TiAu₃ [Fmmm]; hybrid DFT (HSE06); N(E) within ~0.4 eV of E_F 0.551 states/eV per atom
CdZnSeTe [P3m1], -1.5% equibiaxial strain in (0001); mBEEF; calculated minimum vertical band gap 0.731 eV